Calculations on NbTaLi₂O₆ in R3̄ with DFT-PBEsol (remark: doubtful: the cells may differ in a second way, such as a distortion that only some of them made, so their differences needn't come from the stated change) yield a computed energy gap of 2.85 eV.